Crystal; Space group; Case; Method; Remark; Result
monoclinic LaCoAl; P2_1/c, monoclinic; -; GGA-PBEsol; -; heat of formation -0.38 eV atom⁻¹
triclinic Li2Sc2TiRu3O12; P1, triclinic; -; GGA-PBEsol; -; net magnetization 0.13 Bohr magnetons per atom
tetragonal LaPdAuSn2; P4/nmm, tetragonal; -; r²SCAN+SOC; doubtful: it includes the strain energy of another functional's geometry; heat of formation -0.80 eV atom⁻¹
tetragonal BaMnRhP2; I-4m2, tetragonal; cobalt atom occupying a manganese lattice site, 1/5 substitution; r2SCAN meta-GGA; -; electronic DOS in a window of about ±0.4 eV centered on the Fermi energy 0.457 states/eV per atom
orthorhombic Li2SrAsH; Cmcm, orthorhombic; (100) facet, 4.2 Å thick film; r2SCAN meta-GGA; -; surface energy γ 0.70 J/m^2
TaSn3Se8; P-3m1; neutral Se-on-Sn antisite (site 2 of 2), 36-atom cell; HLE17; -; electronic DOS in a window of about ±0.4 eV centered on the Fermi energy 0.238 states/eV per atom
hexagonal CrN2; P-6m2, hexagonal; (11-20) facet, 6.7 Å thick film; r2SCAN meta-GGA; doubtful; "mean distance to the closest neighbouring atom 1.509 Å; geometric slab thickness excluding atomic radii 5.470 Å; shortest nearest-neighbor distance 1.237 Å"
Ca2PtZn3Ga4; P-4m2; Sr substituting for Ca, 1 in 8; PET-OMat-S (machine-learned potential); -; ΔE_sub -0.02 eV
FeSi-type CoSi; -; iron atom occupying a silicon lattice site, 1/16 substitution; r2SCAN meta-GGA; doubtful: the moment doesn't fit the electron count, so bands are partly filled on this k-mesh; "net magnetic moment of the simulation cell (spin only) 5.554 Bohr magnetons; maximum local spin moment 3.160 Bohr magnetons"
tetragonal Hf3Sb; I-4, tetragonal; (110) facet, 15.7 Å thick film; GGA-PBEsol; -; E_vac − EF 3.64 eV
hexagonal close-packed Ru; -; zinc at a substitutional site, 1/36 substitution; GGA-PBEsol; -; ΔE_sub 0.56 eV
monoclinic GeSiO4; P2_1/c, monoclinic; (001) facet, 9.4 Å thick film; rev-vdW-DF2; doubtful: it includes the strain energy of another functional's geometry; surface energy γ 1.96 J/m^2